r²SCAN run on a-InGaZnO₄ obtained at a quenching rate of 270 K ps⁻¹, H atom (of a hydroxyl; nearest O at 1.022 and 1.55 Å; its O has In at 2.12 Å (which has 6 O), In at 2.30 Å (6 O), In at 2.41 Å (4 O)) at interstitial H (charge -1; as a hydroxyl; nearest metals Zn at 2.6 Å, In at 2.7 Å, In at 2.7 Å, In at 2.7 Å and In at 2.9 Å) (remark: such values missed their lab check, which had only other elements; a learned potential made the glass; it may ionize in a larger cell; metals trap two of the electrons, and in HSE06 such forms are almost never as stable as charge +1) finished: ²H QCC (C_Q) = 0.147 MHz, quadrupolar asymmetry = 0.06